Compound  Space group  Method  Result  experiment
TlBi  P21/m  r2SCAN+rVV10  calculated density 11.08 g/cm^3; energy above the convex hull of competing phases 24 meV per atom; cohesive energy per atom 2.45 eV/atom; DOS at the Fermi level 0.50 per eV per atom  -
ordered PbHf0.5Ti0.5O3  I4mm  r2SCAN meta-GGA  calculated density 9.15 g/cm^3; energy above the convex hull of competing phases 26 meV per atom; cohesive energy per atom 6.01 eV/atom  -
orthorhombic GdTiO3  -  r2SCAN+rVV10  calculated density 7.22 g/cm^3; energy above the convex hull of competing phases -13 meV per atom; cohesive energy per atom 7.11 eV/atom  -
CdCl2-type nickel dioxide  -  r2SCAN+U  calculated density 4.89 g/cm^3  -
CeIr2B  I41/amd  r2SCAN meta-GGA  calculated density 13.88 g/cm^3; cohesive energy per atom 6.90 eV/atom; DOS at the Fermi level 0.62 per eV per atom  -
ordered Ge0.75Si0.25Te  R3m  r2SCAN+rVV10  calculated density 5.88 g/cm^3; energy above the convex hull of competing phases 106 meV per atom; cohesive energy per atom 3.34 eV/atom  -
Bi2(SeO4)(TeO3)2  C2/c  r2SCAN meta-GGA  calculated density 6.49 g/cm^3; energy above the convex hull of competing phases 21 meV per atom; cohesive energy per atom 3.79 eV/atom  density = 6.807 g/cm³ (calculated from unit cell, X-ray)
InBr  Cmcm  r2SCAN+rVV10  calculated density 5.20 g/cm^3; energy above the convex hull of competing phases -19 meV per atom; cohesive energy per atom 2.81 eV/atom  density = 4.96 g/cm³ (orthorhombic, 298 K)
Y3Al4  Immm  r2SCAN meta-GGA  calculated density 3.85 g/cm^3; energy above the convex hull of competing phases 26 meV per atom; cohesive energy per atom 4.32 eV/atom; DOS at the Fermi level 0.48 per eV per atom  -
Sc17IrMo3O36  P1  r2SCAN meta-GGA  calculated density 4.70 g/cm^3; cohesive energy per atom 6.74 eV/atom  -
Pd3CuGa4  R3  r2SCAN meta-GGA  calculated density 9.49 g/cm^3; energy above the convex hull of competing phases 6 meV per atom; cohesive energy per atom 3.96 eV/atom; DOS at the Fermi level 0.17 per eV per atom  -
La3Co4Si4  Immm  r2SCAN meta-GGA  calculated density 6.30 g/cm^3; energy above the convex hull of competing phases 103 meV per atom; cohesive energy per atom 5.03 eV/atom; DOS at the Fermi level 0.69 per eV per atom  -
AcVO4  P21/c  r2SCAN+U  calculated density 6.34 g/cm^3; energy above the convex hull of competing phases -266 meV per atom  -
cerium oxyselenide  P-3m1  r2SCAN meta-GGA  calculated density 6.51 g/cm^3; energy above the convex hull of competing phases -87 meV per atom; cohesive energy per atom 6.55 eV/atom  -
NaSrTa2O6  Cmmm  r2SCAN meta-GGA  calculated density 7.49 g/cm^3; energy above the convex hull of competing phases 12 meV per atom; cohesive energy per atom 6.62 eV/atom; DOS at the Fermi level 0.18 per eV per atom  -
LaZrN2  R-3m  r2SCAN meta-GGA  calculated density 7.33 g/cm^3; energy above the convex hull of competing phases -18 meV per atom; cohesive energy per atom 6.56 eV/atom; DOS at the Fermi level 0.27 per eV per atom  -